Simulation summary

Mg$_5$TeSe$_4$ (Immm), (100) biaxial strain, ε = +1% | HSE06 | lattice parameter a 3.901 Å | cell length b 5.622 Å | c-axis lattice parameter 19.85 Å | density 4.311 g/cm³ | mean distance to the closest neighbouring atom 2.727 Å | shortest Se nearest-neighbour distance 2.697 Å